DFT results

## NbTa2CN2 (space group Pm)
MS2 results
remark: doubtful: it includes the strain energy of another functional's geometry
formation energy: -0.88 eV per atom

## CaCo2As2 (space group I4/mmm)
DFT (PBEsol) results
formation energy: -0.61 eV per atom